DFT results

Crystal, Case, Method, Remark, "Core-level F 1s binding energy (from the vacuum level of the adsorbate-free surface, calibrated to one measured line) [eV]"
monoclinic HfO2(001) hydroxylated to 7.6 bridged OH groups/nm², "F atom (bonded to H, and to Hf of the surface; donating an H bond to O) of intact adsorbed HF, adsorbate coverage of 0.95 per nm²", r2SCAN ΔSCF on r2SCAN+rVV10 geometries, "its lab check passed, but had no case like this; at best metastable, as a reacted form is lower", 691.32